Within r2SCAN+D3(BJ)-ATM+SOC, a neutral C-on-Ge antisite in Si2CGe in P-4m2 (32-atom cell, from the pure elements) (remark: doubtful: it includes the strain energy of another functional's geometry) is found to have a ΔEf of -0.80 eV.
V_O^0 (next to 1 Nb and 2 Ti) in tetragonal NbTiO4 in #113 (24-atom host supercell, chemical potentials taken from the elemental phases) was studied in DFT (LDA), where its ΔEf equals 6.56 eV.
V_O^0 (next to 3 Al) in hexagonal ordered InGa0.5Al0.5O3 in #187 (30-atom host supercell, chemical potentials taken from the elemental phases) was studied in PBE+D4 (remark: doubtful: it includes the strain energy of another functional's geometry), where its ΔEf equals 6.34 eV.
Within MACE-MPA-0 (machine-learned potential), V_Zn^0 in orthorhombic SnZnCdO4 in #74 (28-atom host supercell, chemical potentials taken from the elemental phases) is found to have a ΔEf of 4.73 eV.
Within DFT (PBE), Hg_Cd^0 (site 1 of 2) in tetragonal ordered Cd0.5Hg0.25Zn0.25Te in #82 (40-atom host supercell, chemical potentials taken from the elemental phases) is found to have a ΔEf of 0.60 eV.
S_Se^0 in orthorhombic ordered PbS0.25Se0.25Te0.5 in #25 (32-atom host supercell, chemical potentials taken from the elemental phases) was studied in DFT (r2SCAN), where its ΔEf equals 0.10 eV.
A neutral O interstitial in cubic La2O3 in Ia-3 (40-atom cell, La-rich) was studied in DFT (LDA) (remark: doubtful: it includes the strain energy of another functional's geometry), where its ΔEf equals 5.84 eV.
V_In^0 in monoclinic InS (indium monosulfide) in #12 (In-rich chemical potentials, 36 atoms per supercell, biaxial ε∥ = +1% in (001)) was studied in r2SCAN+rVV10 (remark: doubtful: it includes the strain energy of another functional's geometry), where its ΔEf equals 2.76 eV.
Within DFT (PBE), a neutral Ga-on-P antisite (next to 3 Al and 1 Ga) in GaAlNP in P3m1 (under +0.8% of biaxial strain in the (0001) plane, 32-atom cell, from the pure elements) (remark: doubtful) is found to have a ΔEf of 2.36 eV.
Al_Sc^0 in cubic ordered Sc0.25Al0.75N in #221 (32-atom host supercell, chemical potentials taken from the elemental phases) was studied in PET-OMat-S (machine-learned potential), where its ΔEf equals -0.04 eV.
Within revPBE, Vac_N^0 (site 2 of 2) in beta-divanadium nitride in #162 (27-atom supercell, N-rich conditions) (remark: doubtful: it includes the strain energy of another functional's geometry) is found to have a ΔEf of 2.75 eV.
Within MACE-MPA-0+D3(BJ) (machine-learned potential), V_O^0 in trigonal HfO2 (hafnium oxide) in #164 (27-atom supercell, O-rich conditions) is found to have a ΔEf of 5.61 eV.
Within SCAN, V_Se^0 (next to 3 Cd and 1 Hg) in triclinic Hg2Cd4S3Se3 in #1 (24-atom host supercell, chemical potentials taken from the elemental phases) (remark: doubtful: it includes the strain energy of another functional's geometry) is found to have a ΔEf of 1.93 eV.
Si_i^0 in rhombohedral ordered Si0.5Ge0.5 in #160 (in-plane biaxial strain of +0.5%, (0001) orientation (pseudocubic {111}), 32-atom simulation cell, Si-rich growth conditions) was studied in rev-vdW-DF2 (remark: doubtful: it includes the strain energy of another functional's geometry), where its ΔEf equals 3.82 eV.
Within MACE-MPA-0+D3(BJ) (machine-learned potential), V_O^0 (site 5 of 7) in triclinic NaBH8O7 in #2 (34-atom host supercell, chemical potentials taken from the elemental phases) is found to have a ΔEf of 3.95 eV.
V_N^0 in willemite-II silicon nitride (28-atom supercell, Si-rich conditions) was studied in DFT (r2SCAN) (remark: doubtful: it includes the strain energy of another functional's geometry), where its ΔEf equals 3.85 eV.